PET-OMat-S (machine-learned potential) predicts that C1 N3 Nb2 Ti2 (space group P4mm) has a shear modulus (Hill average) of 145.1 GPa, a Young's modulus (Hill average) of 370.0 GPa, an elastic constant C11 of 457.1 GPa, an elastic constant C12 of 226.0 GPa, an elastic constant C13 of 140.7 GPa and an elastic constant C33 of 543.0 GPa.
MS1 predicts that a (11-20) slab of C1 Hf1 N1 Nb1 (space group P3m1) (7.8 Å film) has a work function of 3.93 eV.